Computed values

Compound  Case  Functional  Remark  Result
AlAs (F-43m) with Te on 3.12% of the As sites (6.8×10²⁰ cm⁻³)  periodic array of neutral dopants, at the undoped r2SCAN lattice, no spin-orbit coupling  DFT (r2SCAN)  not checked against measurements  rms electron–impurity matrix element times supercell volume at momentum transfer 1.11 Å⁻¹, 0.00 eV from the band edge 73 eV Å³
BP (F-43m) with Ge replacing 1.56% of the B atoms (6.7×10²⁰ cm⁻³)  periodic array of neutral dopants, at the undoped r2SCAN lattice, no spin-orbit coupling  TASK on r2SCAN geometries  not checked against measurements  rms electron–impurity matrix element times supercell volume at momentum transfer 0.69 Å⁻¹, 0.04 eV from the band edge 10 eV Å³
zirconium-doped anatase TiO2 (I41/amd), 6.25% Ti-site substitution, 1.8×10²¹ cm⁻³  periodic array of neutral dopants, at the undoped r2SCAN lattice, no spin-orbit coupling  TASK on r2SCAN geometries  not checked against measurements  rms electron–impurity matrix element times supercell volume at momentum transfer 0.66 Å⁻¹, 0.12 eV from the band edge 36 eV Å³
Zn2SnO4 (P4122) with W on 12.5% of the Sn sites (1.5×10²¹ cm⁻³)  periodic array of neutral dopants, at the undoped r2SCAN lattice, no spin-orbit coupling  HSE06 on r2SCAN geometries  not checked against measurements  rms electron–impurity matrix element times supercell volume at momentum transfer 0.81 Å⁻¹, 1.69 eV from the band edge 46 eV Å³
crystalline BAs (F-43m) containing 3.12 Se_As impurities per hundred As sites (1.1×10²¹ cm⁻³)  periodic array of neutral dopants, at the undoped r2SCAN lattice, no spin-orbit coupling  LAK on r2SCAN geometries  not checked against measurements  rms electron–impurity matrix element times supercell volume at momentum transfer 0.66 Å⁻¹, 0.01 eV from the band edge 4 eV Å³
Zn2SnO4 (P4122) with 6.25% of the Zn sites occupied by Zr (1.5×10²¹ cm⁻³)  periodic array of neutral dopants, site beside 6 O, at the undoped r2SCAN lattice, site symmetry 2, no spin-orbit coupling  LAK on r2SCAN geometries  not checked against measurements; another form is close in energy, and other methods may prefer it  rms electron–impurity matrix element times supercell volume at momentum transfer 0.81 Å⁻¹, 1.69 eV from the band edge 26 eV Å³
R3m InGaZnO4 with 11.1% of the Zn atoms replaced by Ge (1.4×10²¹ cm⁻³)  crystal with Ga and Zn in separate layers, periodic array of neutral dopants, at the undoped r2SCAN lattice, site symmetry m, no spin-orbit coupling  LAK on r2SCAN geometries  not checked against measurements  rms electron–impurity matrix element times supercell volume at momentum transfer 0.73 Å⁻¹, 1.51 eV from the band edge 64 eV Å³
7.6×10²⁰ cm⁻³ Pb-doped SiC (polytype 3C, F-43m, C-site dopant fraction 1.56%)  periodic array of neutral dopants, at the undoped r2SCAN lattice, no spin-orbit coupling  TASK on r2SCAN geometries  not checked against measurements  rms electron–impurity matrix element times supercell volume at momentum transfer 1.44 Å⁻¹, 0.00 eV from the band edge 150 eV Å³
P42/mnm SnO2 containing 5.7×10²⁰ S atoms/cm³ in place of 1.04% of the O atoms  periodic array of neutral dopants, at the undoped r2SCAN lattice, site symmetry m, no spin-orbit coupling  LAK on r2SCAN geometries  not checked against measurements; another form is close in energy, and other methods may prefer it  rms electron–impurity matrix element times supercell volume at momentum transfer 0.57 Å⁻¹, 1.07 eV from the band edge 26 eV Å³
BP (F-43m) with C replacing 1.56% of the B atoms (6.7×10²⁰ cm⁻³)  periodic array of neutral dopants, at the undoped r2SCAN lattice, no spin-orbit coupling  LAK on r2SCAN geometries  not checked against measurements  rms electron–impurity matrix element times supercell volume at momentum transfer 0.69 Å⁻¹, 0.04 eV from the band edge 71 eV Å³
crystalline InP (F-43m) containing 6.25 Tl_In impurities per hundred In sites (1.2×10²¹ cm⁻³)  periodic array of neutral dopants, at the undoped r2SCAN+rVV10 lattice, no spin-orbit coupling  LAK on r2SCAN geometries  not checked against measurements  rms electron–impurity matrix element times supercell volume at momentum transfer 1.07 Å⁻¹, 0.81 eV from the band edge 75 eV Å³
BP (F-43m) with S on 1.56% of the P sites (6.7×10²⁰ cm⁻³)  periodic array of neutral dopants, at the undoped r2SCAN lattice, no spin-orbit coupling  TASK on r2SCAN geometries  not checked against measurements  rms electron–impurity matrix element times supercell volume at momentum transfer 0.69 Å⁻¹, 0.04 eV from the band edge 14 eV Å³